Simulation summary

a-GaZnO (Ga:Zn = 1:5), Zn atom (bonded to 5 O; 3.25 Å from the defect) at interstitial H (charge -1; as H on metal; nearest metals Zn at 1.7 Å, Zn at 1.8 Å, Zn at 2.9 Å, Zn at 3.0 Å and Ga at 3.1 Å) | r2SCAN (remark: such values missed their lab check; a learned potential made the glass; usually not the lowest form at this charge) | quadrupole coupling C_Q of ⁶⁷Zn: 20.2 MHz | field-gradient asymmetry η: 0.62
a-InZnO (In:Zn = 1:5), Zn atom (bonded to 4 O and 1 H; to 5 O without the defect; 2.19 Å from the defect) at interstitial H (charge -1; as H on metal; nearest metals Zn at 1.6 Å, In at 1.9 Å, Zn at 2.2 Å, Zn at 3.1 Å and In at 3.2 Å) | r2SCAN (remark: such values missed their lab check; a learned potential made the glass; usually not the lowest form at this charge; includes a lasting rearrangement of the glass) | quadrupole coupling C_Q of ⁶⁷Zn: -20.0 MHz | field-gradient asymmetry η: 0.60
a-GaZnO (Ga:Zn = 1:1), Zn atom (bonded to 3 O; to 4 O without the defect; 3.03 Å from the defect) at an O vacancy holding one H (charge -1; as H on metal; the missing O was bonded to 2 Ga and 1 Zn; nearest metals Zn at 1.7 Å, Ga at 1.9 Å, Zn at 2.5 Å, Zn at 3.0 Å and Ga at 3.1 Å) | r2SCAN (remark: such values missed their lab check; a learned potential made the glass; metals trap two of the electrons; includes a lasting rearrangement of the glass) | quadrupole coupling C_Q of ⁶⁷Zn: 47.4 MHz | field-gradient asymmetry η: 0.63
a-InZnO (In:Zn = 1:2), Zn atom (with a share of the trapped electrons; neighbours O at 1.92, 2.03 and 2.09 Å; nearest metal Zn at 2.58 Å; 1.6 Å from the defect) at an O vacancy (charge 0; the missing O was bonded to 3 In and 2 Zn; nearest metals Zn at 1.6 Å, In at 1.9 Å, In at 2.4 Å, Zn at 2.4 Å and In at 2.7 Å) | LAK on r2SCAN geometries (remark: such values missed their lab check; a learned potential made the glass; includes a lasting rearrangement of the glass; the sign means little, as η is near 1) | quadrupole coupling C_Q of ⁶⁷Zn: -14.3 MHz | field-gradient asymmetry η: 0.90
amorphous In-Ga-Zn-O (In:Ga:Zn = 1:3:6), Zn atom (bonded to 4 O at 1.87 to 2.06 Å), melt-quench model no. 7, without defects | HSE06 on r2SCAN geometries (remark: such values missed their lab check; a learned potential made the glass) | quadrupole coupling C_Q of ⁶⁷Zn: 28.2 MHz
a-GaZnO (Ga:Zn = 1:2), Zn atom (bonded to 4 O; 3.54 Å from the defect) at an O vacancy (charge +2; the missing O was bonded to 1 Ga and 3 Zn; nearest metals Ga at 1.8 Å, Zn at 2.2 Å, Zn at 2.3 Å, Zn at 2.3 Å and Zn at 3.1 Å) | LAK on r2SCAN geometries (remark: such values missed their lab check; a learned potential made the glass) | quadrupole coupling C_Q of ⁶⁷Zn: -27.9 MHz
amorphous In-Ga-Zn-O (In:Ga:Zn = 5:1:6), Zn atom (bonded to 4 O; 3.48 Å from the defect) at interstitial H (charge -1; as H on metal; nearest metals Zn at 1.7 Å, In at 1.9 Å, Zn at 2.2 Å, Zn at 3.3 Å and Zn at 3.3 Å) | HSE06 on r2SCAN geometries (remark: such values missed their lab check; a learned potential made the glass; usually not the lowest form at this charge) | quadrupole coupling C_Q of ⁶⁷Zn: 21.9 MHz
a-InGaZnO4 (cooling rate 3 K/ps), Zn atom (bonded to 5 O at 2.00 to 2.24 Å), melt-quench model no. 6, without defects | r2SCAN (remark: such values missed their lab check; a learned potential made the glass) | quadrupole coupling C_Q of ⁶⁷Zn: -11.4 MHz | field-gradient asymmetry η: 0.36